First-principles data

BEEF-vdW run on monoclinic Pb4At5I3 (space group Cm, monoclinic) finished: PbAt2–PbI2 mixing energy (P63mc endmembers as reference) = 0.227 meV/atom